DFT results

DFT-r2SCAN run on a-InGaZnO (In:Ga:Zn = 2:1:3), O atom (bonded to 2 In and 1 Zn; 3.69 Å from the defect) at interstitial H (charge -1; as a hydroxyl; nearest metals Ga at 2.3 Å, Zn at 2.6 Å, Ga at 2.6 Å, In at 2.8 Å and In at 2.8 Å) (remark: not checked against measurements; a learned potential made the glass; metals trap two of the electrons, and in HSE06 such forms are almost never as stable as charge +1; includes a lasting rearrangement of the glass; without the cell's charged background, about 0.2 eV higher per unit of positive charge; with the core hole its sign may differ) finished: initial-state O 1s binding-energy shift (relative to its element's mean in the defect-free film) = -0.61 eV, initial-state O 1s binding-energy shift (relative to the same atom without the defect) = -0.10 eV
DFT-r2SCAN run on amorphous Ga-Zn-O with Ga:Zn = 5:1, O atom (bonded to 2 Ga and 1 Zn; 3.83 Å from the defect) at an O vacancy (charge 0; the missing O was bonded to 2 Ga and 1 Zn; nearest metals Zn at 1.6 Å, Ga at 1.7 Å, Ga at 1.7 Å, Ga at 3.2 Å and Ga at 3.7 Å) (remark: not checked against measurements; a learned potential made the glass; with the core hole its sign may differ) finished: initial-state O 1s binding-energy shift (relative to its element's mean in the defect-free film) = 0.19 eV, initial-state O 1s binding-energy shift (relative to the same atom without the defect) = 0.01 eV
DFT-r2SCAN run on amorphous Ga-Zn-O with Ga:Zn = 1:1, O atom (bonded to 1 Ga and 2 Zn; 2.90 Å from the defect) at an O vacancy holding one H (charge +1; as H on metal; the missing O was bonded to 1 Ga and 2 Zn; nearest metals Zn at 1.7 Å, Zn at 2.0 Å, Ga at 2.9 Å, Ga at 3.0 Å and Ga at 3.4 Å) (remark: not checked against measurements; a learned potential made the glass; without the cell's charged background, about 0.2 eV higher per unit of positive charge; with the core hole its sign may differ) finished: initial-state O 1s binding-energy shift (relative to its element's mean in the defect-free film) = -0.48 eV, initial-state O 1s binding-energy shift (relative to the same atom without the defect) = -0.02 eV
DFT-r2SCAN run on amorphous Ga-Zn-O with Ga:Zn = 1:2, O atom (bonded to 1 Ga and 3 Zn; 2.55 Å from the defect) at an O vacancy (charge +2; the missing O was bonded to 1 Ga and 3 Zn; nearest metals Ga at 2.1 Å, Zn at 2.4 Å, Zn at 2.4 Å, Zn at 2.6 Å and Zn at 3.3 Å) (remark: not checked against measurements; a learned potential made the glass; includes a lasting rearrangement of the glass; without the cell's charged background, about 0.2 eV higher per unit of positive charge; with the core hole its sign may differ) finished: initial-state O 1s binding-energy shift (relative to its element's mean in the defect-free film) = 0.81 eV, initial-state O 1s binding-energy shift (relative to the same atom without the defect) = 0.30 eV
DFT-r2SCAN run on amorphous In-Ga oxide (In:Ga = 1:2), O atom (bonded to 1 In and 2 Ga; to 2 In and 2 Ga without the defect; 2.40 Å from the defect) at interstitial H (charge -1; as H on metal; nearest metals In at 1.7 Å, In at 2.3 Å, Ga at 3.0 Å, In at 3.1 Å and Ga at 3.1 Å) (remark: not checked against measurements; a learned potential made the glass; usually not the lowest form at this charge; without the cell's charged background, about 0.2 eV higher per unit of positive charge; with the core hole its sign may differ) finished: initial-state O 1s binding-energy shift (relative to its element's mean in the defect-free film) = 0.14 eV, initial-state O 1s binding-energy shift (relative to the same atom without the defect) = 0.18 eV
DFT-r2SCAN run on amorphous Ga-Zn oxide (Ga:Zn = 1:5), O atom (bonded to 1 Ga and 3 Zn; 3.51 Å from the defect) at an O vacancy holding two H (charge 0; as two H on metals; the missing O was bonded to 1 Ga and 3 Zn; nearest metals Ga at 1.6 Å, Zn at 2.1 Å, Zn at 2.2 Å, Zn at 3.0 Å and Zn at 3.5 Å) (remark: not checked against measurements; a learned potential made the glass; includes a lasting rearrangement of the glass; with the core hole its sign may differ) finished: initial-state O 1s binding-energy shift (relative to its element's mean in the defect-free film) = 0.35 eV, initial-state O 1s binding-energy shift (relative to the same atom without the defect) = -0.14 eV
DFT-r2SCAN run on amorphous In-Zn-O with In:Zn = 1:2, O atom (bonded to 1 In and 3 Zn; 3.04 Å from the defect) at interstitial H (charge +1; as a hydroxyl; nearest metals Zn at 2.2 Å, In at 2.5 Å, In at 2.7 Å, Zn at 2.8 Å and Zn at 2.9 Å) (remark: not checked against measurements; a learned potential made the glass; without the cell's charged background, about 0.2 eV higher per unit of positive charge; with the core hole its sign may differ) finished: initial-state O 1s binding-energy shift (relative to its element's mean in the defect-free film) = 0.19 eV, initial-state O 1s binding-energy shift (relative to the same atom without the defect) = -0.26 eV
DFT-r2SCAN run on a-InGaZnO (In:Ga:Zn = 10:1:1), O atom (bonded to 3 In; 3.83 Å from the defect) at interstitial H (charge -1; as a hydroxyl; nearest metals Ga at 2.7 Å, Zn at 2.7 Å, In at 2.8 Å, In at 3.0 Å and In at 3.2 Å) (remark: not checked against measurements; a learned potential made the glass; it may ionize in a larger cell; metals trap two of the electrons, and in HSE06 such forms are almost never as stable as charge +1; includes a lasting rearrangement of the glass; without the cell's charged background, about 0.2 eV higher per unit of positive charge; with the core hole its sign may differ) finished: initial-state O 1s binding-energy shift (relative to its element's mean in the defect-free film) = -0.34 eV, initial-state O 1s binding-energy shift (relative to the same atom without the defect) = 0.07 eV
DFT-r2SCAN run on amorphous Ga-Zn oxide (Ga:Zn = 2:1), O atom (bonded to 3 Ga; 3.69 Å from the defect) (the lower in shift of 2 such) at interstitial H (charge +1; as a hydroxyl; nearest metals Zn at 2.3 Å, Ga at 2.4 Å, Zn at 2.5 Å, Ga at 2.7 Å and Ga at 3.2 Å) (remark: not checked against measurements; a learned potential made the glass; includes a lasting rearrangement of the glass; without the cell's charged background, about 0.2 eV higher per unit of positive charge; with the core hole its sign may differ) finished: initial-state O 1s binding-energy shift (relative to its element's mean in the defect-free film) = 0.09 eV, initial-state O 1s binding-energy shift (relative to the same atom without the defect) = 0.10 eV
DFT-r2SCAN run on amorphous In2O3, O atom (bonded to 4 In; 3.00 Å from the defect) at interstitial H (charge +1; as a hydroxyl; nearest metals In at 2.4 Å, In at 2.7 Å, In at 2.8 Å, In at 2.9 Å and In at 3.7 Å) (remark: not checked against measurements; a learned potential made the glass; without the cell's charged background, about 0.2 eV higher per unit of positive charge; with the core hole its sign may differ) finished: initial-state O 1s binding-energy shift (relative to its element's mean in the defect-free film) = 0.04 eV, initial-state O 1s binding-energy shift (relative to the same atom without the defect) = 0.07 eV
DFT-r2SCAN run on a-InGaZnO (In:Ga:Zn = 3:2:1), O atom (bonded to 2 In and 1 Ga; to 2 In and 2 Ga without the defect; 3.47 Å from the defect) at an O vacancy (charge +2; the missing O was bonded to 1 In, 2 Ga and 1 Zn; nearest metals In at 2.3 Å, Zn at 2.4 Å, Ga at 2.6 Å, Ga at 2.7 Å and Ga at 3.1 Å) (remark: not checked against measurements; a learned potential made the glass; without the cell's charged background, about 0.2 eV higher per unit of positive charge; with the core hole its sign may differ) finished: initial-state O 1s binding-energy shift (relative to its element's mean in the defect-free film) = 0.10 eV, initial-state O 1s binding-energy shift (relative to the same atom without the defect) = -0.28 eV
DFT-r2SCAN run on amorphous In-Ga-Zn oxide (In:Ga:Zn = 1:3:2), O atom (bonded to 1 In and 2 Ga; 3.65 Å from the defect) at an O vacancy with one H 3.6 Å away (charge -1; as H on metal; the missing O was bonded to 1 Ga and 3 Zn; the metals nearest to the vacant site are Zn at 1.2 Å, Ga at 1.6 Å, Zn at 2.4 Å, Ga at 3.0 Å and Ga at 3.5 Å) (remark: not checked against measurements; a learned potential made the glass; metals trap two of the electrons, and in HSE06 such forms are almost never as stable as charge +1; without the cell's charged background, about 0.2 eV higher per unit of positive charge; with the core hole its sign may differ) finished: initial-state O 1s binding-energy shift (relative to its element's mean in the defect-free film) = 0.22 eV, initial-state O 1s binding-energy shift (relative to the same atom without the defect) = 0.19 eV
DFT-r2SCAN run on a-InGaZnO (In:Ga:Zn = 1:1:4), O atom (bonded to 1 Ga and 3 Zn; 3.46 Å from the defect) at an O vacancy with one H 4.2 Å away (charge -1; as H on metal; the missing O was bonded to 4 Zn; the metals nearest to the vacant site are Zn at 1.5 Å, Zn at 1.7 Å, In at 2.1 Å, Zn at 2.7 Å and Zn at 3.3 Å) (remark: not checked against measurements; a learned potential made the glass; it may ionize in a larger cell; metals trap two of the electrons, and in HSE06 such forms are almost never as stable as charge +1; without the cell's charged background, about 0.2 eV higher per unit of positive charge; with the core hole its sign may differ) finished: initial-state O 1s binding-energy shift (relative to its element's mean in the defect-free film) = 0.56 eV, initial-state O 1s binding-energy shift (relative to the same atom without the defect) = -0.16 eV
DFT-r2SCAN run on amorphous In-Zn-O with In:Zn = 1:3, O atom (bonded to 5 Zn; 2.94 Å from the defect) at interstitial H (charge -1; as H on metal; nearest metals Zn at 1.6 Å, In at 1.9 Å, Zn at 2.7 Å, Zn at 3.0 Å and Zn at 3.1 Å) (remark: not checked against measurements; a learned potential made the glass; usually not the lowest form at this charge; without the cell's charged background, about 0.2 eV higher per unit of positive charge; with the core hole its sign may differ) finished: initial-state O 1s binding-energy shift (relative to its element's mean in the defect-free film) = -0.31 eV, initial-state O 1s binding-energy shift (relative to the same atom without the defect) = -0.08 eV
DFT-r2SCAN run on a-InGaZnO (In:Ga:Zn = 4:1:1), O atom (neighbours In at 2.03 Å (which has 4 O), Zn at 2.05 Å (5 O), In at 2.09 Å (4 O); 2.8 Å from the defect) at an O vacancy holding one H (charge +1; as H on metal; the missing O was bonded to 4 In; nearest metals In at 2.1 Å, In at 2.3 Å, In at 2.5 Å, In at 2.6 Å and Ga at 3.3 Å) (remark: not checked against measurements; a learned potential made the glass; without the cell's charged background, about 0.2 eV higher per unit of positive charge; with the core hole its sign may differ) finished: initial-state O 1s binding-energy shift (relative to its element's mean in the defect-free film) = 0.31 eV, initial-state O 1s binding-energy shift (relative to the same atom without the defect) = 0.67 eV
DFT-r2SCAN run on amorphous In-Ga-O with In:Ga = 1:5, O atom (bonded to 1 In and 3 Ga; to 1 In and 2 Ga without the defect; 2.50 Å from the defect) at an O vacancy holding one H (charge -1; as H on metal; the missing O was bonded to 3 Ga; nearest metals Ga at 1.9 Å, Ga at 2.1 Å, Ga at 2.2 Å, Ga at 3.2 Å and Ga at 3.3 Å) (remark: not checked against measurements; a learned potential made the glass; metals trap two of the electrons, and in HSE06 such forms are almost never as stable as charge +1; without the cell's charged background, about 0.2 eV higher per unit of positive charge; with the core hole its sign may differ) finished: initial-state O 1s binding-energy shift (relative to its element's mean in the defect-free film) = -0.70 eV, initial-state O 1s binding-energy shift (relative to the same atom without the defect) = -0.11 eV